Within r2SCAN+rVV10, a shorted FeCAP made of (001)-oriented Pca21 Hf₀.₅Zr₀.₅O₂ and (111)-oriented, tantalum-terminated TaN electrodes (10-cation-plane film, ordered alloy, TaN (rock salt) strained in-plane to the film, abrupt interfaces, single domain, P referenced to cubic fluorite, plane 1 at the interface P points away from) (remark: not checked against measurements; an electrode reconstructed) is found to have a mean cation Bader charge in cation plane 7 of 2.67 e, a mean cation Bader charge in cation plane 8 of 2.67 e, a mean cation Bader charge in cation plane 9 of 2.66 e and a mean cation Bader charge in cation plane 10 of 2.16 e.
A gallium substitutional on aluminum neighboring a missing nitrogen atom in wurtzite AlN in P6₃mc (charge -2, spin 1/2, about Cs symmetry, nucleus: Al with 3 N at 1.99 to 2.01 Å, with the most spin) was studied in HSE, where its quadrupole coupling eQVzz/h of ²⁷Al equals 5.19 MHz, its field-gradient asymmetry η equals 0.64, its net spin on the atom (in its Voronoi cell) equals 0.228 electrons, its net s spin on the atom (in its PAW sphere) equals 0.008 electrons, its net p spin on the atom (in its PAW sphere) equals 0.042 electrons and its net d spin on the atom (in its PAW sphere) equals 0.023 electrons.
Ag at the (11-23)[1-100] symmetric tilt grain boundary of hcp Ru (0.83 nm² per solute atom) was studied in r²SCAN (remark: only its sign was checked against measurements; the host has moments that may be an artifact), where its Rice-Wang change in the work of separation per solute atom (negative if embrittling) (solute at its most stable site on either fracture surface) equals -1.35 eV and its change in the work of separation per area (solute at its most stable site on either fracture surface) equals -0.26 J/m².
Within PBEsol ΔSCF on r2SCAN+rVV10 geometries, an F atom (bonded to Si of the surface) of reacted TaF5 (split into F4Ta (on Si) and F (on Si)) on bare NiSi(010), in the setting Pnma, whose b is the shortest axis (coverage 0.89 per nm²) (remark: its lab check passed, but had no case like this; the thin slab distorts; the surface is metastable, as it has a lower form; other products may be lower) is found to have a core-level F 1s binding energy (from the Fermi level, calibrated to one measured line) of 685.12 eV.
Within HSE06 on r2SCAN+rVV10 geometries, layered hexagonal (held flat) AlN with In on 16.7% of the cation sites and La on 16.7% of the cation sites (stress-free, one quasi-random Al32In8La8N48 cell) (remark: this method missed its lab check) is found to have a calculated band gap (counting any defect levels) of 2.45 eV.
an adlayer of NO on Al/Ru-terminated RuAl(110) (1.01 nm² cell) was studied in rev-vdW-DF2, where its work function (13.8 per nm²) equals 6.07 eV and its mean Bader charge per adsorbate (13.8 per nm²) equals -0.50 e.
A silver substitutional on zirconium in baddeleyite (ZrO₂) (charge 0, spin 1/2, about C1 symmetry, nucleus: Zr with 7 O at 2.08 to 2.18 Å, 2.08 Å from the atom with the most spin) was studied in r2SCAN on HSE06 geometries (remark: a lower, rearranged state exists; the isotropic part lacks core polarization; in a test radical the isotropic part was over 25% off the all-electron value), where its axial ⁹¹Zr hyperfine coupling b (A∥ = a + 2b) equals -0.52 MHz.
Within PW6B95-D3(BJ)//ωB97X-D3(BJ), the gas-phase formation of MoO₂ClI and TiCl₃I from MoO₂I₂ and TiCl₄ via ligand exchange (remark: not checked against measurements) is found to have a transition-state enthalpy at 298 K (relative to the separated reactants, singlet path, step 2 of 2) of 20.0 kJ/mol.
A gallium substitutional on silicon neighboring a missing carbon atom in 4H-SiC (charge-state-specific ground-state geometry) was studied in HSE (remark: not checked against measurements), where its transition level above valence band (+1/0) equals 2.10 eV, its pressure coefficient of the transition level's height above the valence band (+1/0) equals -1 meV/GPa and its pressure coefficient of the transition level's depth below the conduction band (+1/0) equals 3 meV/GPa.
Within r²SCAN, an O atom (bonded to 2 In and 1 Ga; 3.71 Å from the defect) at interstitial H (charge +1; as a hydroxyl; nearest metals In at 2.5 Å, In at 2.7 Å, Ga at 2.7 Å, In at 2.7 Å and In at 2.9 Å) in a-InGaO (In:Ga = 2:1) (remark: such values missed their lab check; a learned potential made the glass) is found to have a quadrupole coupling C_Q of ¹⁷O of 4.60 MHz and a field-gradient asymmetry η of 0.73.
A Ru atom (in a molecule with no bond to the surface; bonded to 10 C) of intact adsorbed (benzene)(1,3-cyclohexadiene)ruthenium on non-crystalline Al₂O₃ carrying 7.2 OH per nm² of surface (0.90 nm⁻² coverage) was studied in r2SCAN ΔSCF on r2SCAN+rVV10 geometries (remark: its lab check passed, but had no case like this; one small patch, and a learned potential made the glass; the surface is metastable, as it has a lower form; its calibration, in a metal, may not carry over; less sure for a transition metal in a compound), where its core-level Ru 3d5/2 binding energy (from the vacuum level of the adsorbate-free surface, calibrated to one measured line) equals 284.83 eV.
Sn diffusion along the coincidence interface between Rh (111) and the O-terminated (0001) face of α-quartz SiO₂ (13:4 supercell match, relative rotation 13.9°, with the strain (-1.5% and -1.5%) applied to SiO₂) was studied in GGA-PBEsol (remark: the same calculation in r2SCAN missed its lab check; an idealized interface), where its energy of the substitutional Sn above the most stable state of Sn there equals 0.00 eV and its energy of the pair of substitutional Sn and a vacancy on Rh sites above the most stable state of Sn there equals 0.32 eV.
Within a mean-field microkinetic model on r2SCAN+rVV10//rev-vdW-DF2 (worse than guessing on published processes), thermal ALD of Rh on Rh(100) from [RhCl(PF3)2]2, then O3 (doses: 10 Pa for 2 s then 100 Pa for 10 s, with 5 s purges) (remark: this model missed its lab check; saturation is unsure, as dense layers rebuild the surface; no growth of Rh, with solid Rh2O3 favoured; that may be false, as this functional puts deposition too far uphill) is found to have a net Rh growth per cycle (200 °C) of 0.00 atoms/nm² and a net Rh growth per cycle (300 °C) of 0.00 atoms/nm².
Within r2SCAN-D4//ωB97X-D3(BJ), the gas-phase protolysis Ti(CH3)2Cp2 + HI → Ti(CH3)Cp2I + CH4 (remark: the same calculation in ωB97M-V missed its lab check on activation energies) is found to have a transition-state enthalpy at 298 K (relative to the separated reactants, singlet path, step 2 of 2) of -54.9 kJ/mol.
Within r²SCAN, a fluorine substitutional on oxygen neighboring a tin substitutional on silicon in α-quartz SiO₂ in P3₂21 (spin magnetic moments of 0 and 1 μB in charge states +1 and 0, respectively, metastable in charge state +1) (remark: it has rearranged away from the named sites) is found to have a mass-weighted displacement ΔQ between the charge states (+1/0) of 7.75 amu^½ Å and a largest displacement of an atom between the charge states (+1/0) of 0.59 Å.
F at the Σ11 (332)[1-10] symmetric tilt grain boundary in fcc Cu (substituting for Cu 0.7 Å from the boundary plane, one solute atom per 1.20 nm²) was studied in r²SCAN (remark: this method missed its lab check), where its segregation energy from a substitutional site in bulk Cu (negative if bound) equals -0.77 eV.
Within ωB97X-D3(BJ), the reactant complex of the gas-phase protolysis Ru(acac)2(CO)2 + H2O2 → Ru(acac)(OOH)(CO)2 + Hacac (singlet; Hacac: acetylacetone (enol), acac: acetylacetonate) is found to have a Ru-O distance (bond that the reaction breaks) of 2.05 Å, a Ru-O Mayer bond order (bond that the reaction breaks) of 0.90, a H-O distance (bond that the reaction breaks) of 0.98 Å, a H-O Mayer bond order (bond that the reaction breaks) of 0.95, a Ru-O distance (bond that the reaction forms) of 3.79 Å and a Ru-O Mayer bond order (bond that the reaction forms) of 0.00.
Within r²SCAN, an In atom (bonded to 5 O at 2.01 to 2.24 Å) in a-InGaO (In:Ga = 3:1) (non-defective cell, melt-quench realization 7) (remark: such values missed their lab check, which had only other elements; a learned potential made the glass; the sign means little, as η is near 1) is found to have a quadrupole coupling C_Q of ¹¹⁵In of 265 MHz and a field-gradient asymmetry η of 0.98.
An aluminum substitutional on germanium neighboring a fluorine substitutional on oxygen in α-quartz GeO₂ in P3₁21 (charge -1, spin 1/2, about C1 symmetry, nucleus: O with 2 Ge at 1.73 to 1.79 Å, 1.79 Å from the atom with the most spin, the higher in isotropic coupling's size of 2 such) was studied in HSE (remark: this charge is never the stable one), where its net p spin on the atom (in its PAW sphere) equals 0.108 electrons.
the splitting of Ni(CO)₄* into Ni(CO)₃* and CO* on the silicon-terminated (111) face of NiSi₂ already carrying 5.2 adsorbed hydrogen atoms per square nanometer (simulation cell of 1.15 nm² in the surface plane) was studied in harmonic transition-state theory on optB88-vdW//rev-vdW-DF2 (remark: the same calculation in rev-vdW-DF2 missed its lab check on clean surfaces' barriers; an adsorbed state may be short-lived; may be too fast, as any rise to the separated fragments isn't counted), where its log10 of the forward rate constant in s⁻¹ (200 °C) equals 7.0, its log10 of the forward rate constant in s⁻¹ (300 °C) equals 7.8 and its log10 of the forward rate constant in s⁻¹ (400 °C) equals 8.4.
An O atom (bonded to 2 W at 2.08 to 2.23 Å, 1 Hf at 2.17 Å and 1 La at 2.79 Å; bonded to the added La; 1.7 Å into the monoclinic HfO2(010) from the electrode's outer plane) at La on Hf's site (2.7 Å into the monoclinic HfO2(010) from the electrode's outer plane) in a stack of W(110)/m-HfO₂(010)/W(110) stack with 5.6 extra O atoms per nm² was studied in PBEsol ΔSCF on r2SCAN geometries (remark: atoms' shifts narrowly missed their lab check; one small model of the interface; includes a wider rearrangement of the stack; atoms move off their sites; the shift's zero is unsure by a few tenths of an eV), where its core-level O 1s binding-energy shift (relative to the mean line 3 to 5.5 Å from the metal in the monoclinic HfO2(010) without the defect) equals -0.60 eV, its initial-state part of the O 1s shift (relative to the mean line 3 to 5.5 Å from the metal in the monoclinic HfO2(010) without the defect) equals 0.22 eV and its final-state (screening) part of the O 1s shift (relative to the mean line 3 to 5.5 Å from the metal in the monoclinic HfO2(010) without the defect) equals -0.82 eV.
Within rev-vdW-DF2, CH₃O(ads) on N(CH₃)₂-precovered Mo(321) with a N(CH₃)₂ areal density of 3.6 × 10^14 cm⁻² (simulation cell of 1.11 nm² in the surface plane) is found to have a net Bader charge on the adsorbate of -0.64 e, a work function change on adsorption of -0.04 eV and a highest harmonic wavenumber of the adsorbate of 2954 cm-1.
BAs (F-43m) with 6.25% of the As atoms replaced by Si (2.3×10²¹ cm⁻³) (neutral dopants in a periodic supercell, undoped r2SCAN lattice parameters, without SOC) was studied in HSE06 on r2SCAN geometries (remark: not checked against measurements), where its shift of the valence band edge on doping (aligned at the host's cores) equals 0.278 eV, its spectral weight kept by the valence band edge equals 98 %, its share of the valence band edge on Si equals 4.3 %, its shift of the conduction band edge on doping (aligned at the host's cores) equals 0.128 eV, its spectral weight kept by the conduction band edge equals 99 % and its share of the conduction band edge on Si equals 2.4 %.
the surface reaction CH₂C(O)CHCHCHC_ads → CH₂C(O)CCHCHC_ads + H_ads on single-crystal Pt(111) was studied in r2SCAN+rVV10//rev-vdW-DF2 (remark: the same calculation in rev-vdW-DF2 missed its lab check), where its activation barrier from the adsorbed reactant equals 1.04 eV.